PtAlSi (No. 216)
functional: PET-OMAD-S (machine-learned potential)
shear modulus (Hill average): 34.83 GPa
Young's modulus (Hill average): 96.80 GPa
elastic constant C11: 173.8 GPa
elastic constant C12: 132.0 GPa
elastic constant C44: 49.09 GPa
Poisson's ratio (Hill average): 0.390

Na$_2$SnZrSeS$_3$ (No. 6)
functional: SevenNet-l3i5 (machine-learned potential)
shear modulus (Hill average): 16.29 GPa
Young's modulus (Hill average): 41.63 GPa
highest zone-centre vibration of the computed cell: 261.9 cm⁻¹
energy of mixing from Na2SnZrSe4 and Na2SnZrS4 in the P2/m structure: 0.611 meV/atom
Poisson's ratio (Hill average): 0.278
longitudinal speed of sound in a polycrystal: 3.753 km/s

SrLiSF (No. 129)
functional: PET-MAD-S 1.6 (machine-learned potential)
shear modulus (Hill average): 34.52 GPa
Young's modulus (Hill average): 85.29 GPa
elastic constant C11: 118.4 GPa
elastic constant C12: 18.92 GPa
elastic constant C13: 33.21 GPa
elastic constant C33: 79.58 GPa

Pb$_3$Zr$_2$HfO$_9$ (No. 156)
functional: SevenNet-0+D3(BJ) (machine-learned potential)
shear modulus (Hill average): 51.27 GPa
Young's modulus (Hill average): 135.6 GPa
elastic constant C11: 223.8 GPa
elastic constant C12: 97.85 GPa
elastic constant C13: 82.28 GPa
elastic constant C33: 182.1 GPa

ordered Sc$_{0.5}$In$_{0.5}$N (No. 156)
functional: GGA-PBEsol
shear modulus (Hill average): 46.79 GPa
Young's modulus (Hill average): 126.2 GPa
elastic constant C11: 224.6 GPa
elastic constant C12: 124.3 GPa
elastic constant C13: 106.9 GPa

Cu$_2$CdGeSe$_2$S$_2$ (No. 1)
functional: PET-OMat-S (machine-learned potential)
shear modulus (Hill average): 24.30 GPa
Young's modulus (Hill average): 64.29 GPa
highest zone-centre vibration of the computed cell: 315.9 cm⁻¹
energy of mixing from Cu2CdGeSe4 and Cu2CdGeS4 in the I-4 structure: 3.283 meV/atom
Poisson's ratio (Hill average): 0.323
longitudinal speed of sound in a polycrystal: 4.300 km/s

KBeP (No. 187)
functional: PET-MAD-S 1.6 (machine-learned potential)
shear modulus (Hill average): 38.44 GPa
Young's modulus (Hill average): 91.64 GPa
elastic constant C11: 143.2 GPa
elastic constant C12: 27.08 GPa
elastic constant C13: 10.13 GPa
elastic constant C33: 84.43 GPa

Co4HfTaSi4 (Cmmm)
functional: MACE-MPA-0 (machine-learned potential)
shear modulus (Hill average): 105.5 GPa
Young's modulus (Hill average): 270.2 GPa
Poisson's ratio (Hill average): 0.280
longitudinal speed of sound in a polycrystal: 6.178 km/s
transverse speed of sound in a polycrystal: 3.414 km/s
elastic Debye temperature: 481.9 K

SrSn3Se4 (Pm-3m)
functional: PET-OMAD-S (machine-learned potential)
shear modulus (Hill average): 22.86 GPa
Young's modulus (Hill average): 58.74 GPa
highest zone-centre vibration of the computed cell: 176.9 cm⁻¹
energy of mixing from SnSe and SrSe in the Fm-3m structure: 2.794 meV/atom
Poisson's ratio (Hill average): 0.285
longitudinal speed of sound in a polycrystal: 3.625 km/s

Al5Sn (Cmmm)
functional: PET-OMAD-S (machine-learned potential)
shear modulus (Hill average): 15.65 GPa
Young's modulus (Hill average): 43.62 GPa
Poisson's ratio (Hill average): 0.394
longitudinal speed of sound in a polycrystal: 4.773 km/s
transverse speed of sound in a polycrystal: 1.999 km/s
elastic Debye temperature: 257.2 K

B$_4$N$_3$P (No. 6)
functional: PET-MAD-S 1.6+D3(BJ) (machine-learned potential)
shear modulus (Hill average): 247.8 GPa
Young's modulus (Hill average): 570.8 GPa
Poisson's ratio (Hill average): 0.152
Vickers hardness (empirical estimate): 37.43 GPa
longitudinal speed of sound in a polycrystal: 13.49 km/s
transverse speed of sound in a polycrystal: 8.644 km/s

LiIr$_2$ (No. 227)
functional: MACE-MPA-0 (machine-learned potential)
shear modulus (Hill average): 41.09 GPa
Young's modulus (Hill average): 111.2 GPa
elastic constant C11: 164.0 GPa
elastic constant C12: 107.9 GPa
elastic constant C44: 53.03 GPa
Poisson's ratio (Hill average): 0.354

LaNi$_2$Ga (No. 166)
functional: PET-OMat-S (machine-learned potential)
shear modulus (Hill average): 31.58 GPa
Young's modulus (Hill average): 83.85 GPa
elastic constant C11: 158.5 GPa
elastic constant C12: 64.99 GPa
elastic constant C13: 49.82 GPa
elastic constant C33: 104.0 GPa

In4NAs2P (P3m1)
functional: GGA-PBEsol
shear modulus (Hill average): 25.90 GPa
Young's modulus (Hill average): 68.76 GPa
elastic constant C11: 98.44 GPa
elastic constant C12: 50.71 GPa
elastic constant C13: 43.64 GPa
elastic constant C33: 127.5 GPa

La$_7$YSe$_{12}$ (No. 5)
functional: PET-OMAD-S (machine-learned potential)
shear modulus (Hill average): 11.66 GPa
Young's modulus (Hill average): 31.26 GPa
highest zone-centre vibration of the computed cell: 204.0 cm⁻¹
energy of mixing from La2Se3 and Y2Se3 in the Fddd structure: -2.419 meV/atom
Poisson's ratio (Hill average): 0.340
longitudinal speed of sound in a polycrystal: 3.120 km/s

Ba$_2$Al$_2$O$_5$ (No. 12)
functional: SevenNet-l3i5 (machine-learned potential)
shear modulus (Hill average): 56.33 GPa
Young's modulus (Hill average): 142.3 GPa
Poisson's ratio (Hill average): 0.263
longitudinal speed of sound in a polycrystal: 5.816 km/s
transverse speed of sound in a polycrystal: 3.298 km/s
elastic Debye temperature: 447.1 K